Calculated properties

monoclinic Ba3O2Cl in C2/m, #12 was studied in DFT (r2SCAN) (remark: the magnetic order is undecided), where its net magnetization equals 0.1 Bohr magnetons per atom. NdCo4B in P6/mmm was studied in r²SCAN+DMFT at 600 K with a fixed double counting (remark: 4f levels left out), where its visible light transmittance of a 10 nm metal film (DMFT) equals 21 %, its computed paramagnetic-state gap in the dynamical mean-field theory calculation of optical properties equals 0.0 eV, its ∫σ_DMFT(ω)dω/∫σ_band(ω)dω for ħω below 0.5 eV equals 90 %, its DMFT absorption coefficient at 5000 nm equals 29.4 per μm, its R(5000 nm) from DMFT equals 85 % and its DMFT solar absorptance of a flat surface equals 36.9 %. Within G0W0@r²SCAN, orthorhombic Zn2WO4 in Imm2, #44 (gap: G0W0, wavelength: 248, thickness: 500) is found to have a computed target G0W0 bandgap for the scissors-shifted spectrum of 1.87 eV. Within r²SCAN+rVV10, the (103) surface of CdSiSb2 in I-42d is found to have a surface formation energy of 0.7 J m-2. orthorhombic SrMg5Sn2 in Immm, #71 was studied in phonons alone in r²SCAN, at 300 K, where its electron mean free path λ at 300 K (r2SCAN) equals 7.7 nm. Ca5Cu2N4 in P4/ncc was studied in hybrid DFT (HSE06), where its computed minimum vertical gap between the valence and conduction bands equals 1.20 eV. rhombohedral PbTiS2 in R-3m, #166 was studied in DFT (r2SCAN) (remark: the magnetic order is undecided), where its highest magnetic moment on any atom equals 0.35 μB, its magnetisation μ0M equals 0.06 T, its magnitude of the spin polarisation P at the Fermi energy equals 24 % and its ferromagnetic stabilization energy relative to the lowest competing magnetic order equals 1 meV per magnetic atom. Within DFT (r2SCAN), a (110)-oriented cubic Nb3Sb2Te5 surface in I-43m, #217 (remark: may be polar) is found to have a surface formation energy of 0.8 J m-2.